| formula | method | remark | result |
|---|---|---|---|
| F-43m CuCl (100)/F-43m GaP (100) heterojunction, coincidence cell 2 | r²SCAN+rVV10 with HSE06 band edges | this method missed its lab check | valence-band offset (CuCl minus GaP) 0.17 eV; conduction-band offset (CuCl minus GaP) 0.32 eV |
| P-4m2 InGaAs2 (112) [zincblende (110)]/I-42d AgAlS2 (101) heterojunction | r²SCAN+rVV10 with HSE06 band edges | - | valence-band offset (InGaAs2 minus AgAlS2) 1.13 eV; conduction-band offset (InGaAs2 minus AgAlS2) -1.50 eV |
| Fm-3m LaP (100)/F-43m LiAlGe (100) heterojunction | r²SCAN+rVV10 with HSE06 band edges | - | valence-band offset (LaP minus LiAlGe) -0.65 eV; conduction-band offset (LaP minus LiAlGe) -0.90 eV |
| C2/c LiTa3O8 (010)/P6_3mc AlN (10-10) heterojunction | r²SCAN+rVV10 with HSE06 band edges | - | valence-band offset (LiTa3O8 minus AlN) -2.26 eV; conduction-band offset (LiTa3O8 minus AlN) -3.00 eV |
| P-4m2 InGaAs2 (100) [zincblende (110)]/R-3m RbTbSe2 (10-14) heterojunction | r²SCAN+rVV10 with HSE06 band edges | 4f levels left out | valence-band offset (InGaAs2 minus RbTbSe2) 0.79 eV; conduction-band offset (InGaAs2 minus RbTbSe2) -1.19 eV |
| C2/c PrNbO4(110) on R-3m LiRhO2(0001) | r²SCAN+rVV10 with HSE06 band edges | 4f levels left out | valence-band offset (PrNbO4 minus LiRhO2) -1.65 eV; conduction-band offset (PrNbO4 minus LiRhO2) 0.20 eV |
| R-3c AlF3(01-12) on Pbca HfO2(001) | r²SCAN+rVV10 with HSE06 band edges | - | valence-band offset (AlF3 minus HfO2) -3.32 eV; conduction-band offset (AlF3 minus HfO2) 1.42 eV |
| P6_3mc ZnO (10-10)/I4/mmm OsAl2 (001) heterojunction | r²SCAN+rVV10 with HSE06 band edges | - | valence-band offset (ZnO minus OsAl2) -2.03 eV; conduction-band offset (ZnO minus OsAl2) -0.54 eV |
| I-42d AgInSe2(110) on I-42d ZnSnAs2(110) | r²SCAN+rVV10 with HSE06 band edges | not checked against measurements | valence-band offset (AgInSe2 minus ZnSnAs2) -0.57 eV; conduction-band offset (AgInSe2 minus ZnSnAs2) -0.33 eV |
| Cmce P(010) on C2/c Y2SiO5(20-1) | r²SCAN+rVV10 with HSE06 band edges | - | valence-band offset (P minus Y2SiO5) 4.00 eV; conduction-band offset (P minus Y2SiO5) -2.17 eV |
| P4_2/mnm SnO2 (110)/I4/mmm Li2CN2 (100) heterojunction | r²SCAN+rVV10 with HSE06 band edges | - | valence-band offset (SnO2 minus Li2CN2) -1.99 eV; conduction-band offset (SnO2 minus Li2CN2) -4.06 eV |
| P-3m1 Mg3Nb6O11 (0001)/P6_3mc AlN (10-10) heterojunction | r²SCAN+rVV10 with HSE06 band edges | - | valence-band offset (Mg3Nb6O11 minus AlN) 1.23 eV; conduction-band offset (Mg3Nb6O11 minus AlN) -3.23 eV |
| I4mm BaSrTi2O6(110) [perovskite (100)] on P-3m1 BaMg2Sb2(0001) | r²SCAN+rVV10 with HSE06 band edges | - | valence-band offset (BaSrTi2O6 minus BaMg2Sb2) -3.30 eV; conduction-band offset (BaSrTi2O6 minus BaMg2Sb2) -1.16 eV |
| C2/m Al2O3 (100)/Pnma SrHfO3 (010) heterojunction | r²SCAN+rVV10 with HSE06 band edges | - | valence-band offset (Al2O3 minus SrHfO3) 0.07 eV; conduction-band offset (Al2O3 minus SrHfO3) 0.97 eV |
| I-42d MgSiAs2 (100)/I-42d MgGeAs2 (100) heterojunction, coincidence cell 3 | r²SCAN+rVV10 with dielectric-dependent hybrid r²SCAN band edges | not checked against measurements | valence-band offset (MgSiAs2 minus MgGeAs2) -0.23 eV; conduction-band offset (MgSiAs2 minus MgGeAs2) 0.06 eV |
| Cmcm Gd3NbO7 (010)/Pmc2_1 AlGaN2 (100) [wurtzite (11-20)] heterojunction | r²SCAN+rVV10 with HSE06 band edges | 4f levels left out | valence-band offset (Gd3NbO7 minus AlGaN2) 0.12 eV; conduction-band offset (Gd3NbO7 minus AlGaN2) -0.01 eV |
| Fm-3m GeTe(100) on Fm-3m Ba2MgWO6(100) | r²SCAN+rVV10 with HSE06 band edges | - | valence-band offset (GeTe minus Ba2MgWO6) 3.58 eV; conduction-band offset (GeTe minus Ba2MgWO6) -0.42 eV |
| P6_3/m Si3N4 (11-20)/C2/m HgCdO2 (010) heterojunction | r²SCAN+rVV10 with HSE06 band edges | - | valence-band offset (Si3N4 minus HgCdO2) 0.83 eV; conduction-band offset (Si3N4 minus HgCdO2) 4.77 eV |
| I-42d ZnSiAs2 (101)/P6_3/mmc InGaO3 (11-20) heterojunction | r²SCAN+rVV10 with HSE06 band edges | - | valence-band offset (ZnSiAs2 minus InGaO3) 2.52 eV; conduction-band offset (ZnSiAs2 minus InGaO3) 0.92 eV |
| Pnma YScO3(110) on C2/c Nb2O5(100) | r²SCAN+rVV10 with HSE06 band edges | - | valence-band offset (YScO3 minus Nb2O5) 0.76 eV; conduction-band offset (YScO3 minus Nb2O5) 2.96 eV |
| I-42d ZnSnSb2(110) on P-4m2 CdZnTe2(100) [zincblende (110)] | r²SCAN+rVV10 with dielectric-dependent hybrid r²SCAN band edges | not checked against measurements | valence-band offset (ZnSnSb2 minus CdZnTe2) 0.89 eV; conduction-band offset (ZnSnSb2 minus CdZnTe2) -0.60 eV |
| I-42d ZnSnP2 (100)/F-43m CuBr (100) heterojunction, coincidence cell 2 | HSE06 | not checked against measurements | valence-band offset (ZnSnP2 minus CuBr) 0.62 eV; conduction-band offset (ZnSnP2 minus CuBr) 0.17 eV |
| R-3m CdCN2 (11-20)/P-3m1 HfS2 (0001) heterojunction | r²SCAN+rVV10 with HSE06 band edges | - | valence-band offset (CdCN2 minus HfS2) 1.11 eV; conduction-band offset (CdCN2 minus HfS2) 2.86 eV |
| P-3m1 CaCd2As2 (0001)/I-42d CuAlS2 (110) heterojunction | r²SCAN+rVV10 with HSE06 band edges | - | valence-band offset (CaCd2As2 minus CuAlS2) 1.21 eV; conduction-band offset (CaCd2As2 minus CuAlS2) -1.02 eV |